Calculated properties

1. substitutional N on an O site near the amorphous HfO2/amorphous InGaZn4O7 interface, 2.9 Å deep in the a-InGaZn4O7 layer measured from interface 2, bonded to 1 Ga and 3 Zn: HSE06 (remark: one site in one model; a metastable level; the glass itself may hold the carrier; this method missed its lab check) energy of the vertical 0 → -1 charge transition level measured from the valence band edge of amorphous InGaZn4O7 3.19 eV, E_rel (q: 0 → -1, after the vertical transition) 1.43 eV, energy of the vertical -1 → 0 charge transition level measured from the valence band edge of amorphous InGaZn4O7 0.63 eV, E_rel (q: -1 → 0, after the vertical transition) 1.13 eV, mass-weighted atomic displacement on charge capture or emission, ΔQ (0/-1) 7.4 amu^½ Å